compound & case & method & remark & result \\
\hline
Si0.5Ge0.5(100)-(2×1), with one F on each dimer atom & etch step F(g) → F (on its neighbour Si), with the surface's Si-Si parted (the first reaction of F• near the Ge-Si dimer bond of (*Ge)2(*SiF)GeF), 1.22 nm² cell & RPBE//r2SCAN+rVV10 & r2SCAN+rVV10 missed its lab check on barriers; a barrierless path may exist; a lower path may exist; a structure isn't fully relaxed; another bond may react more easily; its electronic state is in doubt; one random arrangement of the alloy; semilocal DFT tends to lower or remove radicals' barriers; the etchant has already bound at the start; the saddle covers only part of the step; the saddle may be that of another motion & E_b,rev 0.81 eV \\
regular Si–O bond near the interface between amorphous SiO2 and amorphous ZrO2 on top of it & 1.4 Å into the amorphous SiO2 from interface 1, total charge 0, reaction: Si-O + H2 → Si-H + H-O & RPBE & one path at one site in one model; the products have a lower arrangement; not checked against measurements & E_TS − E_FS 1.09 eV; reaction energy 2.78 eV \\
•Ge≡Ge3 defect near the Al2O3/Ge(001) interface & 0.7 Å into the Ge from interface 1, the upper (001) face of Ge against Al2O3, total charge +1, reaction: Ge-H → bare Ge + H in a nearby bond & HISS & one path at one site in one model; the bonds that change differ from those named; an end point may not be fully relaxed; more than one step, with one saddle converged; not checked against measurements & E_TS − E_FS 0.13 eV \\
an N dangling bond (backed by three Ga) near the interface of Al2SiO5 on GaN(0001) & 1.1 Å into the GaN from interface 2, the N face, (000-1), of GaN against Al2SiO5, total charge +1, reaction: among the atoms of N-H + H on an anion, a step that breaks N-H, Al-O, O-H, O-Al, Al-O and Al-O and forms N-H, Al-O, O-Al, Al-O, O-Al and O-H & HISS & one path at one site in one model; a more direct path may be much lower; an end point may not be fully relaxed; more than one step, with one saddle converged; not checked against measurements & E_TS − E_FS 2.75 eV \\
2×1-reconstructed Si(001), otherwise H-terminated & reaction Si2H6(g) → SiH3* + SiH3* (dissociative adsorption; SiH3 goes to the Si atom and SiH3 to the Sn atom) at the two atoms of one dimer (bare Si and bare Sn), periodic surface cell, 2.36 nm² & HSE06-D3(BJ)//r2SCAN+rVV10 & r2SCAN+rVV10 missed its lab check on barriers; one fragment hasn't reached its own site; other bonds change too & energy barrier of the reverse step 0.46 eV \\
an N dangling bond (backed by two Si) near the interface of Si4O5N2 on Si(001) & 4.6 Å into the amorphous Si4O5N2 from interface 2, total charge 0, reaction: N-H + H′2 → N-H′ + HH′ & r2SCAN+rVV10 & one path at one site in one model; not checked against measurements & E_TS − E_FS 3.06 eV \\
Si dangling bond with two C back-bonds and one N back-bond near the nitridated SiO$_2$/4H-SiC(11$\bar{2}$0) interface & 0.6 Å into the 4H-SiC from interface 1, total charge 0, reaction: Si-F + H2O → Si-OH + HF & r2SCAN+rVV10 & one path at one site in one model; an end point may not be fully relaxed; not checked against measurements & E_TS − E_FS 0.41 eV \\
O-vacancy defect near the interface of an amorphous HfO2 film on amorphous InGaZn4O7 & 1.8 Å into the amorphous HfO2 from interface 1, total charge +2, reaction: H in the O vacancy + H on a nearby anion → the vacancy + H2 & hybrid DFT (HSE06) & one path at one site in one model; may include a change elsewhere in the stack; not checked against measurements & E_TS − E_FS 0.81 eV \\
an O vacancy near the interface of amorphous HfO2 on amorphous In3GaZn2O8 & 1.2 Å into the amorphous In3GaZn2O8 from interface 1, total charge +1, reaction: H in the O vacancy → the vacancy + H on a nearby anion & DFT (r2SCAN) & one path at one site in one model; the products have a lower arrangement; not checked against measurements & E_TS − E_FS 0.65 eV; reaction energy 0.19 eV \\
uncovered amorphous HfO2 surface & etch step *HfBr3 + HBr(g) → *HfBr3-Br + H (on 1 O) (HBr splitting its H-Br bond; once the site has reacted with 3 HBr), 1.19 nm^2 surface supercell & r2SCAN+rVV10 & not checked against measurements; a higher saddle may lie on the way; a lower path may exist; a surface atom is also pulled from its site; one patch of a glass that a learned potential made; other bonds change too; the product isn't quite the equation's; the saddle covers only a later part of the step; the saddle covers only part of the step; the saddle may be that of another motion & E_b,rev 0.80 eV \\
near-interface N-Ga3 dangling bond for HfO2 on GaN(0001) & 1.1 Å into the GaN from interface 2, the N face, (000-1), of GaN against HfO2, total charge 0, reaction: N• + H2 → N-H + H & r2SCAN+rVV10 & one path at one site in one model; the released atom ends up bonded, not free; not checked against measurements & E_TS − E_FS 0.95 eV \\
Si dangling bond (backed by two O and one Ge) near the interface of SiO2 on Ge(001) & 1.1 Å into the amorphous SiO2 from interface 2, total charge 0, reaction: Si• + H2O → Si-OH + H & r2SCAN+rVV10 & one path at one site in one model; the released atom ends up bonded, not free; more than one step, with one saddle converged; not checked against measurements & E_TS − E_FS 0.87 eV \\
regular O atom near the a-HfO2/a-InGaZnO4 interface & 1.4 Å into the amorphous InGaZnO4 from interface 1, total charge +1, reaction: O-H → H on another O, sought towards the channel's middle & hybrid DFT (HSE06) & one path at one site in one model; the products have a lower arrangement; not checked against measurements & E_TS − E_FS 0.23 eV; reaction energy 0.24 eV \\
tetragonal SrTiO3(001) (clean, SrO-terminated) & etch step *OH + *OH → *O + H2O(g) (H2O forming from OH and a neighbouring OH; once the site has reacted with 2 HBr), 1.21 nm^2 surface supercell & HSE06-D3(BJ)//r2SCAN+rVV10 & not checked against measurements; a higher saddle may lie on the way; the initial surface may have a lower form; the product is barely a minimum; the saddle covers only a later part of the step; the saddle covers only part of the step & backward barrier from the adsorbed product state 0.02 eV \\
O-vacancy defect near the interface of an amorphous Al2O3 film on amorphous In3GaZn2O8 & 1.4 Å into the amorphous Al2O3 from interface 2, total charge +2, reaction: H in the O vacancy + H on a nearby anion → the vacancy + H2 & DFT (r2SCAN) & one path at one site in one model; the products have a lower arrangement; not checked against measurements & E_TS − E_FS 0.44 eV \\
fluorinated α-Al2O3(0001), with 15.3 bridging F per nm² & etch step *AlF3 + HCl(g) → *AlF3-Cl + H (on 1 O) (HCl splitting its H-Cl bond), 1.37 nm² cell & HSE06-D3(BJ)//r2SCAN+rVV10 & not checked against measurements; a lower path may exist; a surface atom is also pulled from its site; the reacting atom has left the lattice & E_b,rev 3.83 eV \\
regular near-interface Si–Si bond in SiO2/Si0.5Ge0.5(001) (Si0.5Ge0.5 pseudomorphic to Si) & 1.6 Å into the Si0.5Ge0.5 from interface 1, total charge +1, reaction: Si-H-Si → Si-Si + H on a nearby anion & HISS & one path at one site in one model; the products have a lower arrangement; not checked against measurements & E_TS − E_FS 1.13 eV; reaction energy 0.64 eV \\
2×1-reconstructed Si(001), otherwise H-terminated & reaction BH2* + H* → BH* + H2(g) (elimination from an adsorbed fragment; the group's H leaves with the other site's H) at the two atoms of one dimer (Si-BH2 and Si-H), periodic surface cell, 2.36 nm² & rev-vdW-DF2//r2SCAN+rVV10 & not checked against measurements; the path's product lies well above the lowest & backward barrier from the adsorbed products 0.58 eV \\
bare (111)B face of GaAs reconstructed with 2×2 periodicity & reaction Ga(CH3)3(g) → Ga(CH3)2* + CH3* (dissociative adsorption) at two atoms of one trimer (bare As and bare As), periodic surface cell, 1.66 nm² & r2SCAN+rVV10 & this method missed its lab check on barriers; other bonds change too & energy barrier of the reverse step 0.70 eV \\
O vacancy in the near-interface region of amorphous HfO2 on a single MoS2 layer & 1.1 Å into the amorphous HfO2 from interface 1, total charge +1, reaction: H in the O vacancy → the vacancy + H on a nearby anion & r2SCAN+rVV10 & one path at one site in one model; may include a change elsewhere in the stack; the end is hardly a minimum; not checked against measurements & E_TS − E_FS 0.01 eV; reaction energy 0.93 eV \\
regular Hf-O bond near the interface of HfO2/nitrided SiO2 on Si(001) & 1.1 Å into the amorphous SiO2 from interface 2, the first interface of SiO2 with HfO2, total charge 0, reaction: Hf-O + H2O → Hf-OH + H-O & r2SCAN+rVV10 & one path at one site in one model; the end is hardly a minimum; not checked against measurements & E_TS − E_FS 0.00 eV; reaction energy 2.08 eV \\
O-vacancy defect near the interface of an amorphous SiO2 film on amorphous InGaZnO4 & 0.8 Å into the amorphous InGaZnO4 from interface 1, total charge +2, reaction: among the atoms of H in the O vacancy + H on a nearby anion, a step that breaks In-O, Zn-O, Zn-O, O-H and Si-H and forms Ga-O, In-O, Zn-O, O-H and Si-H & HISS & one path at one site in one model; a more direct path may be much lower; an end point may not be fully relaxed; may include a change elsewhere in the stack; more than one step, with one saddle converged; not checked against measurements & E_TS − E_FS 1.05 eV \\
hydroxylated anatase TiO2(001), with 4.7 terminal OH per nm² & etch step *Ti + *OH + HF(g) + H2O(g) → *Ti-F + H2O(g) + H2O(g) (HF turning OH into H2O, with H2O as the proton's relay), 1.28 nm² cell & rev-vdW-DF2//r2SCAN+rVV10 & not checked against measurements; other bonds change too & backward barrier from the adsorbed product state 0.45 eV; effective activation energy E_a,eff (largest uphill climb from any state to a later one, desorption included) 1.06 eV \\
a Si dangling bond (backed by three Si) near the interface of SiO2 on Si0.75Ge0.25(001) strained to Si & 0.8 Å into the Si0.75Ge0.25 from interface 2, total charge 0, reaction: Si• + H2 → Si-H + H & LC-ωPBE & one path at one site in one model; the released atom ends up bonded, not free; an end point may not be fully relaxed; the path dips below its end; the same calculation in HSE06 missed its lab check & E_TS − E_FS 0.83 eV; reaction energy 0.32 eV \\